Calculated properties

Intact adsorbed RuO4 on bare Pt(111) (coverage 0.94 per nm²) was studied in r²SCAN on r²SCAN+rVV10 geometries, where its work function after adsorption equals 6.10 eV.
gold (111) surface, bare before adsorption, with 20.6 × 10¹⁴ F atoms/cm² adsorbed (0.87 nm² supercell) was studied in r²SCAN+rVV10 (remark: a rebuilt layer, which a real surface needn't reach), where its mean q_Bader(Au) before modification, lifted surface Au bonded to 4 added F atoms equals -0.03 e, its mean Bader charge after the modification, lifted surface Au bonded to 4 F of the added atoms equals 1.53 e, its average length of the intact Au–Au back bonds before surface modification, for a lifted surface Au that binds 4 added F equals 2.899 angstrom and its avg. d(Au–Au) of intact backbonds after modification (lifted surface Au bound to 4 added F) equals 3.515 angstrom.
Within r²SCAN+rVV10, the band of the Hf-Cl stretch of Cl bonded to Hf (one mode per cell) at the reacting site after the step O-H* + HfCl4 → O-HfCl3* + HCl on hydroxylated (0001) face of wurtzite-phase ZnO with bridging OH at an areal density of 5.6 nm⁻² (1.1 nm² surface cell) (remark: the slab has an unscreened polarization field; the product may have lower forms) is found to have a bond length averaged over the stretching bonds of 2.354 angstrom and a longitudinal interatomic force constant (Cartesian IFC) of the bond of 14.0 eV/Å².
gaseous IrMeCl2 (name: dichloro(methyl)iridium) was studied in binary-encounter-Bethe (BEB) theory on G0W0 levels//ωB97X-D3(BJ) (remark: not checked against measurements), where its electron-impact total ionization cross section (TICS) at 10 eV equals 0.0937 Å², its electron-impact total ionization cross section (TICS) at 12 eV equals 0.747 Å², its electron-impact total ionization cross section (TICS) at 15 eV equals 2.87 Å², its electron-impact total ionization cross section (TICS) at 20 eV equals 6.88 Å², its electron-impact total ionization cross section (TICS) at 30 eV equals 12.0 Å² and its electron-impact total ionization cross section (TICS) at 50 eV equals 15.9 Å².
K on Al's site in AlSb (space group F-43m) was studied in DD-RSH-CAM, where its shortest K–Sb bond length, q = 0 equals 3.13 angstrom, its distance of the K atom from the lattice site, charge 0 equals 1.46 angstrom, its shortest K–Sb bond length, q = -1 equals 3.04 angstrom, its distance of the K atom from the lattice site, charge -1 equals 1.37 angstrom, its shortest K–Sb bond length, q = -2 equals 3.01 angstrom and its distance of the K atom from the lattice site, charge -2 equals 1.22 angstrom.
gaseous Ni(C4H10O2PS2)2 (C4H10O2PS2 has SMILES CCOP(=S)([S-])OCC) (corresponding to the crystal of space group P21/c with a primitive cell of 2 formula units) was studied in rev-vdW-DF2, where its lowest harmonic vibrational wavenumber equals 8 cm⁻¹.
ethanol vapor adsorbed on unpassivated Cu(110) (molecular adsorbate, areal density 0.93 nm⁻²) was studied in r²SCAN+rVV10 (remark: this method missed its lab check), where its energy of adsorption, negative when adsorption is favorable equals -0.87 eV.
a-In-Hf-O (In:Hf = 5:1) containing an H_i defect (number of atoms: 155, sample index: 6) was studied in r2SCAN meta-GGA (remark: a learned potential made the glass; not checked against measurements), where its ⟨E⟩ over all O sites minus E of the most stable configuration found, charge state +1 equals 1.14 eV and its spread (standard deviation) of the site energies over all O sites, charge state +1 equals 0.38 eV.
heavily selenium-doped AlP (F-43m, 1.5×10²¹ dopant atoms/cm³ on 6.25% of the phosphorus sites) (neutral dopants on a regular lattice, r2SCAN cell of the dopant-free crystal, SOC off) was studied in HSE06 on r²SCAN geometries (remark: this method missed its lab check), where its calculated ΔE_g on doping (host-like band edges) equals -0.004 eV.
An O atom (bonded to 1 In and 2 Ga; 2.39 Å from the defect) at an O vacancy with one H 3.0 Å away (charge -1; as H on metal; the missing O was bonded to 1 In, 1 Ga and 1 Zn; the metals nearest to the vacant site are Zn at 1.6 Å, In at 2.0 Å, Ga at 2.5 Å, Zn at 3.1 Å and Zn at 3.5 Å) in amorphous InGaZnO4 (cooled at 270 K/ps) was studied in HSE06 on r²SCAN geometries (remark: such values missed their lab check; a learned potential made the glass; it may ionize in a larger cell; metals trap two of the electrons, and in HSE06 such forms are almost never as stable as charge +1; includes a lasting rearrangement of the glass), where its C_Q(¹⁷O) equals 6.19 MHz.
Within r2SCAN meta-GGA, Bi substituting for As at the As core of a 30° Shockley partial in GaAs (space group F-43m) (Burgers vector 1/6⟨112⟩, line along ⟨110⟩, glide plane (111), core structure: glide set, with its core atoms paired along the line, one defect per 16.0 Å of line) (remark: this method missed its lab check in Si) is found to have a defect–dislocation binding energy for q = 0, positive for attraction of 0.39 eV.
polar orthorhombic (Pca21) Hf0.5Zr0.5O2 with Ba on 3.12% of the cation sites and compensating vacancies on 1.56% of the O sites (clamped to the polar phase's (111) plane at -1% biaxial strain, in its own lowest orientation, one quasi-random Zr16Hf15BaO63 cell) was studied in HSE06 on r²SCAN+rVV10 geometries (remark: not checked against measurements), where its calculated band gap (counting any defect levels) equals 5.41 eV.
Within PBEsol on HSE06 geometries, Zr on Al's site next to a vacancy of Al in wurtzite AlN (space group P63mc) (charge 0, spin 1, about Cs symmetry, nucleus: Al with 4 N at 1.87 to 1.89 Å, 1.87 Å from the atom with the most spin, mean of 2 alike, the lower in isotropic coupling's size of 2 such) (remark: the isotropic part lacks core polarization) is found to have an a_iso(²⁷Al) of -12.4 MHz and a ²⁷Al dipolar hyperfine coupling b (A_∥ = a_iso + 2b) of 0.55 MHz.
Au impurity in ZrC (space group Fm-3m) (rich limits from the elemental reference phases or the onset of spontaneous vacancy formation, neglecting secondary compound phases) was studied in PBEsol on r²SCAN geometries (remark: the same calculation in r2SCAN missed its lab check; this route is in doubt), where its equilibrium activation energy Q for diffusion via Zr vacancies in the Zr-rich limit, measured from its lowest-energy site equals 12.44 eV and its activation energy for Zr-vacancy-mediated diffusion at equilibrium under C-rich conditions, referenced to the most stable site equals 9.54 eV.
Within r2SCAN meta-GGA, Lomer edge dislocation with an Ag interstitial in Si (space group Fd-3m) (Burgers vector 1/2⟨110⟩, line along ⟨110⟩, glide plane (001), core structure: 5/7 ring, one defect per 15.4 Å of line) (remark: this method missed its lab check; the crystal between the cell's cores is strongly sheared) is found to have a segregation energy to the dislocation with E_F at VBM + 0.21 eV, sign chosen so that positive means attraction of 1.28 eV and a segregation energy to the dislocation with E_F at VBM + 0.54 eV, sign chosen so that positive means attraction of 1.35 eV.
Within DD-PBE0 on HSE06 geometries, F on O's site next to N on O's site in monoclinic ZrO2 (space group P21/c) (charge +1, spin 1/2, on the O site with 3 Zr at a mean 2.09 Å and the O site with 3 Zr at a mean 2.09 Å, about C1 symmetry, nucleus: O with 3 Zr at 2.06 to 2.15 Å, 2.87 Å from the atom with the most spin) (remark: this charge is never the stable one) is found to have an isotropic ¹⁷O hyperfine constant A_iso of -4.17 MHz, a ¹⁷O anisotropic hfi parameter (A∥ − a)/2 of -3.60 MHz and a net spin within the atom's Voronoi cell of 0.021 electrons.
Within r²SCAN+rVV10, the polar Pca2₁ phase of HfO2 with 6.25 cat.% La and compensating vacancies on 1.56% of O sites (uniform cation-plane-crossing switching path through Pbcm (oxygen crosses), (111) film, ε_biax = -1%, one quasirandom Hf30La2O63 cell) is found to have an average anion displacement during polarization switching, measured against the cations of 0.676 angstrom and an effective charge per anion over the polarisation reversal path of -2.05 e.
Within RPBE, a 3-atom In cluster on TiN(111) terminated by a complete NH layer at the positions of the next N layer (adsorbed without reacting with the surface) (remark: the same calculation in r2SCAN+rVV10 missed its lab check; an idealized termination) is found to have an energy change on going from the flat-lying to the heaped or upright form of -0.18 eV.
Within r2SCAN meta-GGA, S on O's site next to Sc on Hf's site in monoclinic HfO2 (space group P21/c) (charge +3, on the O site with 3 Hf at 2.04 to 2.14 Å, atom: S with 2 O at 1.64 to 1.65 Å, 1 Sc at 2.48 Å and 4 Hf at 2.64 to 3.14 Å, part of the defect) is found to have a ground-state q_Bader(S) of 1.01 e.
Within HSE06 on r²SCAN geometries, a hydroxyl's O at interstitial H (charge -1; with two electrons trapped on metals) in amorphous InGaZnO_x (In/Ga/Zn molar ratio 1/1/2) (remark: such values missed their lab check; a learned potential made the glass; most sites may ionize in a larger cell; some sites aren't minima in HSE06; most sites include a lasting rearrangement of the glass; most sites are probably less stable than at charge +1) is found to have a 12-site mean of the magnitude of C_Q = eQV_zz/h for O-17 bound to 1 In and 2 Zn of 5.42 MHz and a magnitude of the ¹⁷O quadrupole coupling constant C_Q (e²qQ/h), mean of 4 sites bonded to 3 Zn of 4.85 MHz.
Within RPBE//r²SCAN+rVV10, the reaction AsCl3(g) → AsCl2* + Cl* (dissociative adsorption; AsCl2 goes to the Ge rest atom and Cl to the Ge adatom) at an adatom and the nearest rest atom (bare Ge and bare Ge) on clean Ge(111)-2×2 with adatoms (1.66 nm² cell) (remark: not checked against measurements) is found to have an adsorption energy of the reactant before it reacts (negative values mean binding) of 0.12 eV and an energy change on going from the separated reactants to the product of -0.85 eV.
An O atom (bonded to 2 Ga and 1 Zn; 2.88 Å from the defect) at an O vacancy holding one H (charge +1; as H on metal; the missing O was bonded to 2 Ga and 1 Zn; nearest metals Ga at 1.9 Å, Ga at 2.0 Å, Zn at 2.6 Å, Zn at 3.0 Å and Zn at 3.4 Å) in amorphous Ga-Zn oxide (Ga:Zn = 1:5) was studied in LAK on r²SCAN geometries (remark: such values missed their lab check; a learned potential made the glass), where its C_Q(¹⁷O) equals -3.80 MHz.
A free-standing 1.14 nm thick (110) film of WSi2 (space group I4/mmm) (5 atomic layers, with 5.6 Cl atoms/nm² adsorbed in an ordered layer on the top face, 300 K, current along [1-10]) was studied in PBEsol on rescaled r²SCAN geometries (remark: not checked against measurements), where its ballistic conductance per unit width equals 6.58 G₀/nm, its specific ballistic conductance G_b/A equals 0.449 ×10¹⁵ S/m², its bulk-normalized ballistic conductance per area equals 3.27, its conductivity relative to bulk at the same constant relaxation time equals 1.59 and its ballistic conductance ratio G/G_clean (same crystallographic direction) equals 0.948.
Within LAK on r²SCAN geometries, a Zn atom (bonded to 4 O; 3.62 Å from the defect) at interstitial H (charge +1; as a hydroxyl; nearest metals Ga at 2.5 Å, Ga at 2.5 Å, Zn at 2.6 Å, In at 2.7 Å and In at 2.7 Å) in amorphous In-Ga-Zn oxide (In:Ga:Zn = 2:1:2) (remark: such values missed their lab check; a learned potential made the glass; includes a lasting rearrangement of the glass) is found to have a QCC C_Q for Zn-67 of 25.9 MHz.
Within rev-vdW-DF2, 1L-HfSe2 on polar 1L-In2S3 (α-In2Se3 type) (commensurate 1×1/1×1 heterobilayer, strain applied to the polar layer, whose dipole points at HfSe2 on its 4-fold coordinated face) (remark: not checked against measurements) is found to have an electrostatic potential difference (top vacuum minus bottom vacuum) of 1.484 V.
gaseous MoCp(CO) (name: carbonyl(cyclopentadienyl)molybdenum) was studied in binary-encounter-Bethe (BEB) theory on G0W0 levels//ωB97X-D3(BJ) (remark: not checked against measurements; a ground state's spin is unsure), where its electron-impact total ionization cross section (TICS) at 8 eV equals 0.771 Å², its electron-impact total ionization cross section (TICS) at 10 eV equals 2.14 Å², its electron-impact total ionization cross section (TICS) at 12 eV equals 3.77 Å², its electron-impact total ionization cross section (TICS) at 15 eV equals 6.42 Å², its electron-impact total ionization cross section (TICS) at 20 eV equals 11.1 Å² and its electron-impact total ionization cross section (TICS) at 30 eV equals 17.4 Å².
An In atom (with a share of the trapped electrons; neighbours O at 2.05, 2.17, 2.19 and 2.40 Å; nearest metal In at 2.94 Å; 1.55 Å from the defect) at an O vacancy (charge 0; the missing O was bonded to 2 In and 1 Zn; nearest metals In at 1.5 Å, In at 1.9 Å, Zn at 2.1 Å, Zn at 3.6 Å and In at 3.6 Å) in amorphous In-Zn-O with In:Zn = 2:1 was studied in r2SCAN meta-GGA (remark: such values missed their lab check, which had only other elements; a learned potential made the glass; includes a lasting rearrangement of the glass), where its C_Q (e²qQ/h) of ¹¹⁵In equals -225 MHz and its quadrupolar asymmetry parameter η_Q equals 0.20.
a Ge dangling bond (backed by three Ge) near the interface of GeO2 on Ge(111) (0.9 Å into the Ge from interface 2, total charge 0, reaction: Ge• + H2 → Ge-H + H) was studied in r²SCAN+rVV10 + transition-state theory with a kT/h prefactor (remark: one path at one site in one model; the released atom ends up bonded, not free; not checked against measurements), where its base-10 logarithm of the zero-point-corrected forward rate in s⁻¹ at 125 °C equals -2.5, its base-10 logarithm of the zero-point-corrected forward rate in s⁻¹ at 400 °C equals 4.0, its log10 k_r (s⁻¹, ZPE-corrected, T = 125 °C) equals 5.8 and its log10 k_r (s⁻¹, ZPE-corrected, T = 400 °C) equals 8.9.
An ordered monolayer of the thiol C6HF5S (R-SH → RS* + H*, R = pentafluorophenyl, H* on a surface anion) on bare rutile TiO2(110) (2.09 molecules per nm², 2 per cell) was studied in BEEF-vdW on rev-vdW-DF2 geometries (remark: this kind of calculation missed its lab check; sensitive to the slab's thickness; such changes were mostly too negative), where its work function shift ΔΦ on coating (vacuum-level step, excluding band bending) equals 0.08 eV.
The reaction InCH3(g) + H* → InH(CH3)* (insertion in a surface bond) at a surface In atom on InN(0001) surface with hydrogen adatoms (0.75 ML H coverage, 1.30 nm² surface cell) was studied in rev-vdW-DF2//r²SCAN+rVV10 (remark: not checked against measurements), where its adsorption energy of the reactant before it reacts (negative values mean binding) equals -1.99 eV.
oxygen interstitial near the heterointerface of an amorphous HfO2 film on amorphous InGaZn4O7 (layer: amorphous HfO2, distance from interface 1: 2.4 Å, bonded atoms: 3 Hf + 1 O (charge +2), 4 Hf (charge -2)) was studied in HSE06 hybrid DFT (remark: one site in one model; the defect moves or rebonds away from this site; this method missed its lab check), where its +2/0 trap level above the valence band edge of amorphous InGaZn4O7 equals 1.18 eV, its E_c − E(+2/0), amorphous InGaZn4O7 equals 1.30 eV, its +2/0 trap level above the valence band edge of amorphous HfO2 equals 0.99 eV and its E_c − E(+2/0), amorphous HfO2 equals 4.56 eV.
a single Si adatom on clean RuO2(110) was studied in rev-vdW-DF2, where its distance to the closest O atom at the energetically most favorable site equals 1.71 angstrom, its elevation above the unadsorbed surface's outermost atom at the energetically lowest site equals 1.41 angstrom, its Bader charge at the preferred adsorption site equals 1.60 e and its absolute Hirshfeld spin moment of the adatom at its most stable site equals 0.01 μB.